Simulation summary

MgLaAg2Al [I-4m2] / PET-OMat-S (machine-learned potential) / stiffness matrix element C11: 63.03 GPa / stiffness matrix element C12: 64.69 GPa / stiffness matrix element C13: 53.87 GPa / stiffness matrix element C33: 80.53 GPa / stiffness matrix element C44: 25.15 GPa
FeNi7 [No. 225] / DFT-r2SCAN / near-Fermi-level density of states (DOS, window half-width ≈ 0.2 eV): 0.863 states/eV per atom / spin polarization near EF: -72.10 % / maximum local spin moment: 3.163 μB
LuRhAu2 [No. 123] / DFT (LDA) / near-Fermi-level density of states (DOS, window half-width ≈ 0.2 eV): 0.136 states/eV per atom
In6P2As3Sb [No. 156] / PET-MAD-S 1.6 (machine-learned potential) / ΔHf: -0.32 eV per atom
MgAgInGa [No. 8] / DFT-PBEsol / V/N: 20.6 Å³ per atom
Ba2Bi2O5 [No. 14] / DFT-HSE06 / calculated VBM–CBM gap: 3.10 eV
Li7TaO6 [R3] / DFT-r2SCAN / ΔHf: -2.38 eV per atom
Nb7Mo [P4/mmm] / DFT-PBEsol / min. optical phonon freq. at Γ (imag. as negative): 111.8 cm⁻¹